With GGA-PBE, we obtain for RuNi2Si6 (space group Immm) a V/N of 13.9 Å³ per atom.
Calculations on a nanosheet of BiInSb2Te6 (space group No. 8) (1L nanosheet) with PBE+D3(BJ) (remark: doubtful) yield a valence band maximum below the vacuum level of 5.14 eV.
With r²SCAN, we obtain for strontium gallium selenide (SrGa2Se4) (space group No. 66) a cell length a of 6.293 Å, a b-axis length of 10.99 Å and a c-axis lattice parameter of 11.04 Å.
Calculations on Pb incorporated on the Ga sublattice (Pb_Ga) in ordered In0.5Ga0.5S (space group No. 186) (doped with 12.5% lead) with r2SCAN+D3(BJ) yield a cell length a of 3.757 Å, a c-axis lattice parameter of 16.05 Å, an average nearest-neighbor distance at the 4-coordinate dopant site of 2.742 Å and a change in average atomic volume of 2.913 %.